According to GGA-PBE, MnGeS2 (space group C2/m) (-1% biaxial strain in the (001) plane) has a net magnetic moment μ of 0.0 μB per atom.
At the GGA-PBEsol level, ordered In0.5Ga0.5N (space group Cm) (+5.4% shear, axes [100] and [010]) shows a hole effective mass mh* harmonically averaged over directions of 0.136 mₑ, a strain energy of 8.126 meV atom⁻¹ and a tangential stress of 3.615 GPa.
According to GGA-PBE, Co3Pd (space group Pmm2) has a calculated bandgap of 0.0 eV.
At the PBE+rVV10L level, a sheet of Sn3GeSSe2Te (on the lattice of Pb3GeSSe2Te) (remark: doubtful) shows an ionization energy of 4.7 eV.
At the rev-vdW-DF2 level, AlB3N4 (space group Pmm2) shows an enthalpy of formation of -0.9 eV per atom.
At the PET-OMAD-S (machine-learned potential) level, Ta5WN3 (space group Cm) (-3% biaxial strain in the (100) plane, other dimensions held) shows a strain energy of 50.71 meV atom⁻¹ and an average in-plane stress (tensile positive) of -22.79 GPa.
According to r²SCAN, YScN2 (space group C2/m) has a calculated bandgap of 0.5 eV.
According to GGA-PBE, BiSi2NbO8 (space group I-4m2) has a lattice constant a of 6.878 angstrom, a lattice constant c of 6.010 angstrom, a D_calc of 5.678 g/cc, an average nearest-neighbor distance ⟨dNN⟩ of 1.747 angstrom, a min. O–1NN distance of 1.638 angstrom and a longest O–neighbour distance in the first coordination sphere of 1.661 angstrom.
At the r²SCAN level, SrPbHf2O6 (space group P4/mmm) (lattice parameters set to SrPbTi2O6 values) (remark: doubtful) shows a hole effective mass mh* harmonically averaged over directions of 0.702 mₑ.
At the GGA-PBEsol level, CaPbNb2O6 (space group Amm2) (-1.5% uniaxial strain along [100]) shows an average transverse strain of 0.482 %.
According to r²SCAN, A15 Nb3Ge (-1% isotropic strain within the (110) plane) has a density of states within about 0.2 eV of the Fermi energy of 1.219 states/eV per atom, a strain energy of 2.278 meV atom⁻¹ and an average in-plane stress (tensile positive) of -2.737 GPa.
According to GGA-PBEsol, Ta2W2MoN5 (space group C2) (at 6 GPa) has an atomic volume of 10 Å^3/atom.
At the vdW-DF-cx level, ordered Ga0.5Al0.5Sb (space group Cm) (+2.25% shear, axes [100] and [010]) shows a CBM effective mass of 0.03 mₑ.
At the GW (G0W0 from LDA) level, Sr3SiSe (space group P3m1) shows a calculated bandgap of 0.9 eV.
According to r²SCAN, Li2BiNbO6 (space group R-3) (remark: doubtful: it includes the strain energy of another functional's geometry) has an enthalpy of formation of -2.0 eV per atom.
According to rVV10, Ga2NI (space group P3m1) has a density of states within about 0.4 eV of the Fermi energy of 0.305 states/eV per atom.